Calculated properties

rev-vdW-DF2 gives the reaction Al(iPr-amd)(C2H5)* → Al(iPr-amd)* + C2H5* on Al-terminated Ni2Al3(10-11) (iPr-amd: N,N'-diisopropylacetamidinate) (remark: this method puts whole depositions too far uphill) a reaction energy (each species adsorbed separately) of 0.26 eV.
r²SCAN+rVV10//rev-vdW-DF2 gives the reaction CH3OH* + Cl* → CH3O* + HCl* on Ru(0001) precovered with 5.9 Cl per nm² (1.02 nm² surface supercell) (remark: not checked against measurements) a reaction energy (each species adsorbed separately) of 1.08 eV.